Simulation summary

- Fe3Co2Ni3 [Pm]: GGA-PBE (remark: doubtful: it includes the strain energy of another functional's geometry) energy of mixing from Fe3Co5 and Fe3Ni5 in the Amm2 structure -18.01 meV/atom